According to vdW-DF-cx, Rb2PbZnF6 [Fm-3m] (remark: doubtful: it includes the strain energy of another functional's geometry) has a formation energy of -2.66 eV/atom.